amorphous InGaZnO4 of low density (5.53 g/cm³), O atom (bonded to 2 In and 1 Zn; 3.87 Å from the defect) at an O vacancy (charge 0; the missing O was bonded to 3 In; nearest metals In at 1.8 Å, In at 2.3 Å, In at 2.3 Å, Ga at 3.6 Å and Zn at 3.6 Å) / r²SCAN (remark: such values missed their lab check; a learned potential made the glass) / oxygen-17 quadrupolar coupling C_Q: 3.69 MHz / asymmetry ηQ of the quadrupole coupling tensor: 0.77